DFT results

* [CrF3(H2O)2]⁻(aq), square pyramidal, quintet: ωB97M-V/SMD//B3LYP-D4 with no outer waters IAO charge on Cr 1.24 e, ⟨q_IAO⟩ of the F ligands -0.80 e, mean IAO charge of the aqua ligands 0.07 e, maximum hydrogen IAO charge 0.430 e, spin population at the Cr center 3.86